Computed values

Calculations on La₃Sb₂As (space group No. 71) with r2SCAN+rVV10 yield a reflectance (450 nm) of 37 %, a reflectance (550 nm) of 35 %, a reflectance (633 nm) of 35 % and a reflectance (650 nm) of 35 %.

Calculations on Mo₁₁V (space group No. 71) with DFT-r2SCAN yield a reflectance (450 nm) of 59 %, a reflectance (550 nm) of 59 %, a reflectance (633 nm) of 61 % and a reflectance (650 nm) of 61 %.

With r2SCAN+rVV10, we obtain for Rb8PaO6 (space group R-3) a reflectance (450 nm) of 14 %, a reflectance (550 nm) of 11 %, a reflectance (633 nm) of 8 % and a reflectance (650 nm) of 8 %.

Calculations on Zn₅CuRh₆ (space group No. 71) with DFT-r2SCAN yield a reflectance (450 nm) of 53 %, a reflectance (550 nm) of 49 %, a reflectance (633 nm) of 48 % and a reflectance (650 nm) of 50 %.

With DFT-r2SCAN, we obtain for Al₂In₂Sr (space group No. 139) a reflectance (450 nm) of 70 %, a reflectance (550 nm) of 61 %, a reflectance (633 nm) of 60 % and a reflectance (650 nm) of 60 %.

With DFT-r2SCAN, we obtain for InCu₃Mg₂ (space group No. 194) a reflectance (450 nm) of 67 %, a reflectance (550 nm) of 73 %, a reflectance (633 nm) of 71 % and a reflectance (650 nm) of 70 %.

With DFT-r2SCAN, we obtain for Rh₂FeCr (space group No. 47) a reflectance (450 nm) of 64 %, a reflectance (550 nm) of 66 %, a reflectance (633 nm) of 66 % and a reflectance (650 nm) of 67 %.

Calculations on Zn₈Pd₃ (space group No. 12) with DFT-r2SCAN yield a reflectance (450 nm) of 54 %, a reflectance (550 nm) of 60 %, a reflectance (633 nm) of 67 % and a reflectance (650 nm) of 68 %.

With r2SCAN+rVV10, we obtain for ZnC (space group No. 164) a reflectance (450 nm) of 40 %, a reflectance (550 nm) of 22 %, a reflectance (633 nm) of 49 % and a reflectance (650 nm) of 50 %.

With DFT-r2SCAN, we obtain for Ga₉Cu₂Y₃ (space group No. 71) a reflectance (450 nm) of 57 %, a reflectance (550 nm) of 61 %, a reflectance (633 nm) of 60 % and a reflectance (650 nm) of 60 %.

Calculations on La2PdAg (space group Amm2) with DFT-r2SCAN yield a reflectance (450 nm) of 41 %, a reflectance (550 nm) of 47 %, a reflectance (633 nm) of 50 % and a reflectance (650 nm) of 51 %.

Calculations on AuInTe (space group P3m1) with r2SCAN+rVV10 yield a reflectance (450 nm) of 67 %, a reflectance (550 nm) of 57 %, a reflectance (633 nm) of 58 % and a reflectance (650 nm) of 59 %.

Calculations on Ti₅O₂ (space group No. 15) with DFT-r2SCAN yield a reflectance (450 nm) of 52 %, a reflectance (550 nm) of 53 %, a reflectance (633 nm) of 52 % and a reflectance (650 nm) of 53 %.

Calculations on MgPt2B (space group P6222) with DFT-r2SCAN yield a reflectance (450 nm) of 48 %, a reflectance (550 nm) of 47 %, a reflectance (633 nm) of 55 % and a reflectance (650 nm) of 57 %.

Calculations on Mg5In4Ga (space group P4/mmm) with DFT-r2SCAN yield a reflectance (450 nm) of 82 %, a reflectance (550 nm) of 83 %, a reflectance (633 nm) of 77 % and a reflectance (650 nm) of 74 %.

With DFT-r2SCAN, we obtain for Ga₉In₃Cu₂ (space group No. 71) a reflectance (450 nm) of 84 %, a reflectance (550 nm) of 84 %, a reflectance (633 nm) of 83 % and a reflectance (650 nm) of 83 %.

Calculations on AgCu₇ (space group No. 12) with DFT-r2SCAN yield a reflectance (450 nm) of 57 %, a reflectance (550 nm) of 67 %, a reflectance (633 nm) of 73 % and a reflectance (650 nm) of 75 %.

Calculations on IrFeTi₂Sb₂ (space group No. 160) with DFT-r2SCAN yield a reflectance (450 nm) of 48 %, a reflectance (550 nm) of 47 %, a reflectance (633 nm) of 45 % and a reflectance (650 nm) of 45 %.

Calculations on IrCaO₃ (space group No. 167) with DFT-r2SCAN yield a reflectance (450 nm) of 33 %, a reflectance (550 nm) of 27 %, a reflectance (633 nm) of 24 % and a reflectance (650 nm) of 23 %.

With DFT-r2SCAN, we obtain for In₂ZnPt₃Zr₃ (space group No. 38) a reflectance (450 nm) of 51 %, a reflectance (550 nm) of 55 %, a reflectance (633 nm) of 56 % and a reflectance (650 nm) of 56 %.

With DFT-r2SCAN, we obtain for La2Cu4AuSn3 (space group P-4m2) a reflectance (450 nm) of 46 %, a reflectance (550 nm) of 50 %, a reflectance (633 nm) of 52 % and a reflectance (650 nm) of 53 %.

With DFT-r2SCAN, we obtain for MoVB₂ (space group No. 26) a reflectance (450 nm) of 47 %, a reflectance (550 nm) of 51 %, a reflectance (633 nm) of 55 % and a reflectance (650 nm) of 57 %.

Calculations on InAuAgHf (space group No. 216) with DFT-r2SCAN yield a reflectance (450 nm) of 52 %, a reflectance (550 nm) of 55 %, a reflectance (633 nm) of 52 % and a reflectance (650 nm) of 51 %.

With DFT-r2SCAN, we obtain for MoHfSi (space group No. 62) a reflectance (450 nm) of 50 %, a reflectance (550 nm) of 54 %, a reflectance (633 nm) of 51 % and a reflectance (650 nm) of 52 %.